DFT results

CaPt (Pm-3m) was studied in r2SCAN, from the optical spectrum, where its ωp,intra equals 4.16 eV.

Within PBEsol, from the optical spectrum, Ba4NiAu (Pmc21) (wavelength: 633, thickness: 10) is found to have an ωp,intra of 1.95 eV.

Within r2SCAN, from the optical spectrum, ZnPtAs (F-43m) is found to have an ωp,intra of 6.25 eV.

Within r2SCAN, from the optical spectrum, PtZnSn (F-43m) (wavelength: 633, thickness: 10) is found to have an ωp,intra of 8.10 eV.

SnIn2Pt5Pd4 (P4/mmm) was studied in r2SCAN, from the optical spectrum, where its ωp,intra equals 3.64 eV.

Sc4Se4S (C2/m) was studied in r2SCAN, from the optical spectrum, where its ωp,intra equals 3.22 eV.

antiperovskite SnY3C was studied in r2SCAN, from the optical spectrum, where its ωp,intra equals 3.14 eV.

Within r2SCAN, from the optical spectrum, Al4PtPd (P4/mmm) is found to have an ωp,intra of 8.04 eV.

ScIrSi (Pnma) was studied in r2SCAN, from the optical spectrum, where its ωp,intra equals 1.92 eV.

Pd2SrSi2 (I4/mmm) (wavelength: 800, thickness: 10) was studied in PBEsol, from the optical spectrum, where its ωp,intra equals 5.31 eV.

Within r2SCAN, from the optical spectrum, Cu4NaS4 (P-3m1) is found to have an ωp,intra of 2.89 eV.

Within r2SCAN, from the optical spectrum, CuKTe2 (P4/nmm) is found to have an ωp,intra of 5.07 eV.

Mg7CaB2 (P3m1) (wavelength: 564, thickness: 10) was studied in PBEsol, from the optical spectrum, where its ωp,intra equals 5.02 eV.

GaZn4Cu5 (R-3m) was studied in r2SCAN, from the optical spectrum, where its ωp,intra equals 9.18 eV.

Li2Mg2In (R-3m) was studied in r2SCAN, from the optical spectrum, where its ωp,intra equals 5.98 eV.

Li3Sn (Fm-3m) (wavelength: 555, thickness: 10) was studied in PBEsol, from the optical spectrum, where its ωp,intra equals 5.84 eV.